Calculated properties

We ran r2SCAN on rescaled RPBE geometries on a P interstitial defect (P_{i}) in cobalt (P63/mmc) (ferromagnetic state, energetically preferred site, 8-fold Co-coordinated P, PH3 as P source and H2 as by-product) (remark: not checked against measurements; this functional tends to overestimate metals' moments) and found that its dissolution energy neglecting zero-point vibrations is 2.26 eV and its ZPE-corrected solution energy (ZPE from RPBE) is 2.09 eV.
We ran BEEF-vdW on rescaled rev-vdW-DF2 geometries on Ir_Ta in TaSi2(10-12) (Si-terminated, site depth 1.2 Å) (remark: the same calculation in rev-vdW-DF2 missed its lab check on pure metals) and found that its Ir_Ta defect formation energy with chemical potentials from solid Ir and solid Ta is 0.02 eV and its segregation energy E_seg with respect to the same type of site at a depth of 4.2 Å (negative if this site is favoured) is -1.07 eV.
When the gas-phase dissociative electron attachment e⁻ + PCl2(OtBu) → PCl2 + OtBu⁻ is calculated with CCSD(T)//ωB97X-D3(BJ) (remark: not checked against measurements), the thermodynamic threshold energy at 0 K is 1.87 eV.
We ran HSE06 on V_O–H complex near the a-HfO2/a-SiO2 interface (z = 5.5 Å into amorphous SiO2, with z = 0 at interface 1) (remark: one site in one model; not checked against measurements) and found that its energy gain on capture of a free H atom (positive if bound) without change of the charge state +1 is 3.89 eV, its energy gain on capture of a free H atom (positive if bound) without change of the charge state 0 is 0.24 eV and its binding energy of H relative to a free H atom (positive if bound), Fermi level at midgap of amorphous HfO2 is 1.88 eV.
When a Hf atom (in C7H14HfN3; bonded to 3 N and 5 C, and to O of the surface) of the adsorbed product of the step O-Hf(C5H5)(NMe2)2* + N2H4 → O-Hf(C5H5)(NMe2)(NHNH2)* + HNMe2 (earlier: HfCp(NMe2)3 binds at O-H and loses NMe2 as HNMe2) on α-cristobalite SiO2(101) surface with 4.9 single silanol groups per nm² (adsorbate coverage of 0.61 per nm²) is calculated with r2SCAN+rVV10 (remark: the product may have lower forms), the shortest Hf–N bond is 2.07 Å, the length of the longest hafnium–nitrogen bond is 2.31 Å, the shortest Hf–C bond is 2.49 Å, the length of the longest hafnium–carbon bond is 2.53 Å, the hafnium–oxygen bond distance to the surface is 1.97 Å and the Δz above the uppermost heavy atom of the adsorbate-free surface is 1.5 Å.
When the gas-phase reaction LaCp2(iBu) → LaCp2 + iBu is calculated with a collision-limit estimate on ωB97M(2)//PBE0-D3(BJ) (remark: not checked against measurements), the upper-bound log10 k(p→∞) at 200 °C, with k in s⁻¹ is -8.9, the upper-bound log10 k(p→∞) at 300 °C, with k in s⁻¹ is -3.7 and the upper-bound log10 k(p→∞) at 400 °C, with k in s⁻¹ is -0.1.
We ran r2SCAN ΔSCF on r2SCAN+rVV10 geometries on a surface O atom (bonded to 2 Zr, and to Ta of the adsorbate; 0.1 Å above the adsorbate-free surface's top heavy atom) beside intact adsorbed TaCl5 on clean monoclinic ZrO2(-111) slab (adsorbate coverage of 0.75 per nm²) (remark: its lab check passed, but had no case like this) and found that its O 1s core-level binding energy (CLBE, from the surface's pre-adsorption vacuum level, aligned to one measured peak) is 535.78 eV, its O 1s CLS relative to the substrate component is 0.63 eV, its O 1s initial-state shift vs. the substrate line is 0.58 eV and its O 1s final-state shift vs. the substrate line is 0.05 eV.
When a Ge_Al substitutional defect at the Σ5 (310)[001] symmetric tilt GB in CuAl2 (θ) (one segregated atom for every 0.91 nm² of boundary) is calculated with RPBE (remark: not checked against measurements), the ΔW_sep per solute atom (Rice-Wang), as-cleaved solute site, negative for embrittlement is -0.28 eV.